First-principles data

crystal; space group; functional; result
KZn(HPO4)(H2PO4)·H2O; P-1; DFT (r2SCAN); "stiffness matrix element C44 13.0 GPa; stiffness matrix element C55 21.0 GPa; stiffness matrix element C66 17.5 GPa; stiffness matrix element C14 -2.3 GPa; stiffness matrix element C15 2.7 GPa; stiffness matrix element C16 -4.2 GPa"
Ba2Ag3Zn4Ga; P-4m2; DFT (r2SCAN); "stiffness matrix element C11 78.7 GPa; stiffness matrix element C12 25.5 GPa; stiffness matrix element C13 46.7 GPa; stiffness matrix element C33 61.0 GPa; stiffness matrix element C44 14.7 GPa; stiffness matrix element C66 3.1 GPa"
Al2YLa2; Immm, no. 71; DFT (r2SCAN); "stiffness matrix element C11 104 GPa; stiffness matrix element C12 30.0 GPa; stiffness matrix element C13 34.0 GPa; stiffness matrix element C22 117 GPa; stiffness matrix element C23 33.8 GPa; stiffness matrix element C33 50.6 GPa"
SnRhSr; P4/nmm, no. 129; r²SCAN+rVV10; "stiffness matrix element C11 109 GPa; stiffness matrix element C12 37.7 GPa; stiffness matrix element C13 38.7 GPa; stiffness matrix element C33 72.2 GPa; stiffness matrix element C44 24.2 GPa; stiffness matrix element C66 44.8 GPa"
Al2Sr3O5Cl2; P212121, no. 19; DFT (r2SCAN); "stiffness matrix element C44 37.5 GPa; stiffness matrix element C55 36.6 GPa; stiffness matrix element C66 36.1 GPa"
silver orthoperiodate; R-3c, no. 167; DFT (r2SCAN); "stiffness matrix element C11 115 GPa; stiffness matrix element C12 87.2 GPa; stiffness matrix element C13 93.5 GPa; stiffness matrix element C33 152 GPa; stiffness matrix element C44 17.2 GPa; stiffness matrix element C14 -3.3 GPa"
TlBa2O7H7; C2/c, no. 15; DFT (r2SCAN); "stiffness matrix element C44 12.9 GPa; stiffness matrix element C55 25.2 GPa; stiffness matrix element C66 17.2 GPa; stiffness matrix element C15 1.7 GPa; stiffness matrix element C25 -6.4 GPa; stiffness matrix element C35 4.4 GPa"
PdNi2Mn; P4/mmm, no. 123; DFT (r2SCAN); "stiffness matrix element C11 252 GPa; stiffness matrix element C12 142 GPa; stiffness matrix element C13 143 GPa; stiffness matrix element C33 234 GPa; stiffness matrix element C44 127 GPa; stiffness matrix element C66 118 GPa"